Simulation summary

wurtzite InAs (space group P6_3mc, #186), +4.5% shear strain between [0001] and [1-100]
functional: GFN1-xTB (tight binding)
E(ε) − E(0): 1.945 meV/atom
stress in shear: 0.497 GPa

Y3Pd2Al7 (space group R-3m, #166), -1% uniaxial strain along [0001]
functional: MACE-MPA-0 (machine-learned potential)
E(ε) − E(0): 0.798 meV/atom
uniaxial stress σ (positive in tension): -1.363 GPa

In3Al2As2Sb3 (space group R3m), -3% biaxial strain in the (0001) plane, other dimensions held
functional: PBEsol
E(ε) − E(0): 21.27 meV/atom
mean in-plane stress σ∥ (positive = tensile): -4.058 GPa

LaIrAs (space group I4_1md, #109), -1.5% uniaxial strain along [100]
functional: PBEsol
E(ε) − E(0): 1.100 meV/atom
uniaxial stress σ (positive in tension): -1.125 GPa